At the r2SCAN level, Ge migration by the vacancy mechanism in Nb (Im-3m) (path: the lowest for long-range travel, on Nb's site, paired with a vacancy of Nb) (remark: an unconfirmed saddle) shows a diffusion barrier of 0.76 eV. At the PBEsol level, H_i migration in orthorhombic Si2N2O (disilicon dinitride oxide) (Cmc21, No. 36) (path: the lowest for long-range travel along one line, charge -1) (remark: not checked against measurements) shows a diffusion barrier of 0.74 eV.